Computed values

DFT-PBEsol run on triclinic Ta₅NbC₂N (No. 1) (remark: doubtful: it includes the strain energy of another functional's geometry) finished: mixing enthalpy with respect to Cm Ta₅NbN₃ and Cm Ta₅NbC₃ = -14.72 meV/atom
DFT-PBEsol run on Ta5NbCN2 (P1) (remark: doubtful: it includes the strain energy of another functional's geometry) finished: mixing enthalpy with respect to Cm Ta₅NbN₃ and Cm Ta₅NbC₃ = -25.43 meV/atom